DFT results

r2SCAN predicts that SrAg6As2 (space group P4/mmm) has a lattice parameter a of 4.246 Å and a lattice constant c of 10.01 Å.
r2SCAN gives Zn replacing In (site 2 of 3) in In3Al2N3P2 (space group Cm) (1 of 9 replaced) a lattice parameter a of 18.49 Å, a b of 3.506 Å, a lattice constant c of 5.204 Å, a mean dopant–neighbour distance over the 4 closest atoms of 2.196 Å and a volume change per atom of -2.122 %.
r2SCAN predicts that Ti replacing Sc in ScRh3C (space group Pm-3m) (1 of 8 replaced) has a lattice parameter a of 4.065 Å, a mean dopant–neighbour distance over the 12 closest atoms of 2.805 Å and a volume change per atom of -0.311 %.
r2SCAN gives Rh6Zn5B (space group Immm) a lattice parameter a of 4.154 Å, a b of 5.969 Å, a lattice constant c of 12.31 Å, a ρ of 10.39 g cm⁻³, a mean NN distance of 2.450 Å and a smallest interatomic separation of 2.345 Å.
r2SCAN gives Mg3PdAl3Ge2 (space group P-62m) a lattice parameter a of 6.733 Å, a lattice constant c of 4.015 Å, a ρ of 4.271 g cm⁻³, a mean NN distance of 2.638 Å and a smallest interatomic separation of 2.595 Å.
r²SCAN+D3(BJ) predicts that Sn replacing P in PH4I (space group P4/nmm) (1 of 8 replaced) has a lattice parameter a of 6.306 Å, a lattice constant c of 4.689 Å, a mean dopant–neighbour distance over the 4 closest atoms of 1.722 Å and a volume change per atom of 2.970 %.
r2SCAN predicts that Zr4Cu6AlGa (space group Fmm2) (remark: doubtful) has a lattice parameter a of 5.800 Å, a b of 8.682 Å and a lattice constant c of 15.02 Å.
PBEsol predicts that Co replacing Ni (site 1 of 3) in Mg2CeNi9 (space group R-3m) (1 of 36 replaced) has a lattice parameter a of 4.782 Å, a lattice constant c of 23.43 Å, a mean dopant–neighbour distance over the 6 closest atoms of 2.351 Å and a volume change per atom of -0.042 %.